Computed values

titanium tungsten palladium silicide TiWPd2Si4 in P4/mmm, tetragonal, Cu-on-Pd substitution (Cu_Pd) (14-fold site), substitution level 1/8; rev-vdW-DF2 (remark: doubtful: it includes the strain energy of another functional's geometry); energy of substitution: 0.87 eV
Mg2ZnO3 in P-3m1, F substituting for O (next to 3 Mg and 3 Zn), under +3% of biaxial strain in the (0001) plane ({111} on the underlying cubic axes), 1 in 12; PBE (remark: doubtful: it includes the strain energy of another functional's geometry); energy of substitution: 0.99 eV
titanium tantalum aluminum carbide Ti3Ta3Al2C4 in P3m1, trigonal, Nb-on-Ti substitution (Nb_Ti) (site 3 of 3), substitution level 1/12; MACE-MPA-0 (machine-learned potential); energy of substitution: 0.47 eV
tungsten vanadium sulfide WVS4 in P-6m2, hexagonal, Fe-on-W substitution (Fe_W), substitution level 1/4; PET-OMat-S (machine-learned potential) (remark: doubtful: it includes the strain energy of another functional's geometry); energy of substitution: 2.30 eV
ordered Sn0.125Ge0.875Se in Cm, monoclinic, Bi-on-Se substitution (Bi_Se) (site 6 of 6), substitution level 1/16; r2SCAN (remark: doubtful: it includes the strain energy of another functional's geometry); energy of substitution: 1.92 eV
Pd2Ni2SiGe3 in Pm, monoclinic, Al-on-Si substitution (Al_Si), substitution level 1/4; optB88-vdW (remark: doubtful: it includes the strain energy of another functional's geometry); energy of substitution: -0.63 eV
Si2GeSn in R3m, Bi substituting for Ge, 1 in 7; LAK (remark: doubtful: it includes the strain energy of another functional's geometry); energy of substitution: 1.78 eV
In3As2Sb in I-4m2, tetragonal, Ge-on-Sb substitution (Ge_Sb), substitution level 1/5; MACE-MPA-0 (machine-learned potential); energy of substitution: 0.42 eV